DFT results

We ran r²SCAN on CaLaCo2H6 in Fm-3m and found that its maximum local magnetic moment is 1.19 μ_B, its μ_0M_s is 0.00 T, its abs(P(EF)) is 0.00 % and its E(lowest non-FM order) − E(FM) is -239 meV per magnetic atom.
When NbMo2Ga in P4_2/mmc is calculated with r²SCAN, from the optical spectrum, the ωp,intra is 2.78 eV.
We ran HSE06 on NaB7PO2N7F2 in P-1 and found that its calculated Eg (direct) is 5.91 eV.
When CuCdGe3As5 in Cc is calculated with r²SCAN+rVV10, the ρ is 5.56 g cm⁻³, the ΔE vs. competing phases is 9 meV per atom and the E_coh is 3.37 eV per atom.
We ran optB88-vdW on BiAlTe in Pnma and found that its cell volume per atom is 32.8 Å^3/atom.
We ran r²SCAN on Sc3Se3S in I4_132 and found that its enthalpy of formation is -2.00 eV per atom.
When Fe4CoGe2(10-17) surface in R-3m is calculated with r²SCAN, the E_vac − EF is 4.51 eV.
When K5AlO4 in Pbca is calculated with r²SCAN, the ρ is 2.57 g cm⁻³, the ΔE vs. competing phases is -17 meV per atom and the E_coh is 3.81 eV per atom.
When alpha-Y2TiO5 is calculated with HSE06, the calculated Eg (direct) is 5.33 eV and the calculated band gap including spin-orbit coupling is 5.19 eV.
We ran r²SCAN on Ca3YSi4 in Pmm2 and found that its ωp,mid/ωp,max (principal values) is 0.49, its fraction of incident solar radiation absorbed by a flat surface is 59 %, its T_vis (daylight, 10 nm thick film) is 35 %, its plasmonic quality factor −ε1/ε2 at 300 nm is 0.08, its reflectance (300 nm) is 45 % and its reflectance difference between polarizations at 300 nm is 16 points.
When Ni6O7 in P-3m1 (temperature: 300) is calculated with Boltzmann equation in PET-OMat, on a structure that the potential relaxed and DFT didn't, the ratio of coherences' conductivity κC to total lattice thermal conductivity at 300 K (Boltzmann equation, machine-learned force field) is 3.60 %, the fractional four-phonon scattering rate Γ4/Γ_tot of heat-carrying phonons at 300 K from the Boltzmann transport equation (BTE) using an ML interatomic potential is 7.3 %, the phonon MFP at 50% of cumulative κL at 300 K from the Boltzmann transport equation with an MLIP is 64.0 nm, the κph(300 K) along a from Boltzmann transport with a machine-learned force field is 19.26 W m-1 K-1, the lattice thermal conductivity along the b axis at 300 K from the Boltzmann transport equation with a machine-learning potential is 19.26 W m-1 K-1 and the lattice thermal conductivity along [001] at 300 K obtained by solving the BTE with MLIP force constants is 19.81 W m-1 K-1.
We ran Boltzmann equation in the hybrid HSE06 on ZnGa2ON2 in P3m1 (temperature: 300, grain: 20) and found that its direction-averaged lattice thermal conductivity κ_lat at 300 K from the HSE06 phonon BTE is 59.07 W m-1 K-1, its lattice contribution to the thermal conductivity at 300 K, minimized over direction (Boltzmann equation, HSE06 hybrid functional) is 49.96 W m-1 K-1, its ratio of maximum to minimum directional lattice thermal conductivity at 300 K from the Boltzmann transport equation with HSE06 is 1.27, its average phonon linewidth-to-frequency ratio at 300 K from the Boltzmann transport equation with HSE06 is 0.66 %, its proportion of lattice thermal conductivity due to interband phonon tunnelling at 300 K (Boltzmann transport, HSE06) is 0.56 % and its directionally averaged HSE06 κL at 300 K with 20 nm grains is 11.2 W m-1 K-1.
When Mg2BeN2 in R-3m is calculated with r²SCAN, the compression modulus is 109 GPa.
We ran r²SCAN on BaRu2B2 in I4/mmm and found that its cell volume per atom is 18.1 Å^3/atom.
When Sr2Nd4Y2Bi4O6Te in I4/mmm is calculated with r²SCAN, the cell volume per atom is 24.3 Å^3/atom.
When Cu2ZnSnTe2Se2(3 1 -1) surface in C2 is calculated with r²SCAN+rVV10, the specific surface energy is 0.52 J/m2.
When NaBaBr3(1 3 0) surface in Cmcm is calculated with r²SCAN, the IP is 6.28 eV.
When LiCu3S8 in R-3 is calculated with r²SCAN, the ρ is 3.82 g cm⁻³, the ΔE vs. competing phases is 32 meV per atom, the E_coh is 3.36 eV per atom and the DOS at EF is 0.54 per eV per atom.
When PbAl2S4 in Cccm is calculated with HSE06, the cell volume per atom is 23.3 Å^3/atom.
When InGe2As in Pmm2 is calculated with r²SCAN+rVV10, the cell volume per atom is 25.4 Å^3/atom.
We ran GGA-PBEsol on Sc4As3Te in R-3m and found that its net magnetic moment μ is 0.00 Bohr magnetons per atom.
We ran HSE06 with spin-orbit coupling where it matters, averaged at 300 K on pyrochlore dysprosium stannate (remark: without spin-orbit coupling) and found that its avg. mh* at the HSE06 level is 1.79 mₑ.
When Tl2Cu2SiSe4 in Ibam is calculated with HSE06, the cell volume per atom is 24.4 Å^3/atom.
When GeTe3 in P3m1 is calculated with r²SCAN, the calculated band gap is 0.00 eV.